Computed values

Crystal	Case	Theory	Remark	Harmonic frequency ω of the band's lowest-frequency mode [cm^-1]	Harmonic vibrational frequency of the band's highest mode [cm^-1]
amorphous SiO2 surface model (OH coverage = 4.1 nm⁻²)	band of the symmetric C-H stretch of CH2 bonded to C and N (2 modes per cell) at the reacting site after the step O-H* + SiMe3(NEt2) → O-SiMe2(NEt2)* + CH4, 1.5 nm² cell	r²SCAN+rVV10	such values missed their lab check in r2SCAN+rVV10; one small patch, and a learned potential made the glass; the product may have lower forms	2997	3002